B3 CaTe
functional: DFT-r2SCAN
highest Gamma-point phonon wavenumber of the calculated cell: 202.2 cm-1

Al₄Nb₅TiW₂ in No. 107
functional: MACE-MPA-0 (machine-learned potential)
highest Gamma-point phonon wavenumber of the calculated cell: 306.9 cm-1
enthalpy of mixing ΔH_mix from the P4/mmm end members Ti₃WAl₂ and Nb₃WAl₂: 1.303 meV/atom